Calculations on a neutral Te vacancy in Pb3S2Te in P-1 (24-atom cell, from the pure elements) with DFT (LDA) (remark: doubtful: it includes the strain energy of another functional's geometry) yield a defect formation energy of 2.00 eV.
With mBEEF, we obtain for the (11-20) surface of BaMgAu2Al2 in P-3m1 (6.7 Å film) (remark: doubtful: it includes the strain energy of another functional's geometry) a surface energy per unit area of 0.89 J/m2.
With DFT-PBEsol, we obtain for Ga1 Ir1 Sc1(10-10) surface in P-62m (6.1 Å film) (remark: doubtful) a work function Φ of 3.72 eV.
Calculations on F5 Mn1 Rb2 in P4/mmm with DFT-r2SCAN (remark: not the ground state) yield a bulk modulus B of 25 GPa.
With DFT-r2SCAN, we obtain for Ca1 N4 Sr1 Zr2 in Imma a formation enthalpy of -1.40 eV/atom.
With DFT-PBEsol, we obtain for Ag1 In1 Pd1 Rh1(110) surface in F-43m (9.0 Å film) a work function Φ of 4.76 eV.
With DFT-r2SCAN, we obtain for ruthenium in R-3m an average DOS within approximately ±0.4 eV of the Fermi level of 0.861 states/eV per atom.
Calculations on TiWP2 in P-3m1 with DFT-HSE06 yield an average DOS within approximately ±0.4 eV of the Fermi level of 0.343 states/eV per atom.
Calculations on iron diantimonide(010) surface in Pnnm (12.9 Å film) with DFT-PBEsol (remark: doubtful) yield a surface energy per unit area of 1.23 J/m2.
With DFT-PBEsol, we obtain for RuPtNi2 in I-4m2 an average DOS within approximately ±0.2 eV of the Fermi level of 1.329 states/eV per atom, a Fermi velocity averaged over the Fermi surface of 2.614 10⁵ m/s, a shear modulus (VRH average) of 122.8 GPa, an E_Hill of 321.3 GPa, an elastic constant C11 of 375.3 GPa and an elastic constant C12 of 235.6 GPa.
Calculations on Ga4 Ni3 Sr3(11-20) surface in R3m (20.5 Å film) with DFT-PBEsol yield an average DOS within approximately ±0.2 eV of the Fermi level of 0.575 states/eV per atom.
Calculations on the neutral strontium vacancy in Ca1 Ga1 Si1 Sr1 in Amm2 (28-atom cell) with N12 yield an average DOS within approximately ±0.4 eV of the Fermi level of 0.489 states/eV per atom.